First-principles data

We ran r2SCAN meta-GGA on Sr2ZnO3 in Immm (remark: without LO-TO splitting) and found that its highest phonon wavenumber at q = 0 (without LO–TO splitting) is 457 cm-1.
We ran r2SCAN meta-GGA on In₃BP₄ in P4̄m2, no. 115 and found that its directionally averaged hole effective mass (harmonic mean) is 0.183 m_e, its isotropic shear modulus μ (Hill approximation) is 39.52 GPa, its polycrystalline Young's modulus (Hill) is 101.8 GPa, its C11 is 133.7 GPa and its C12 is 36.32 GPa.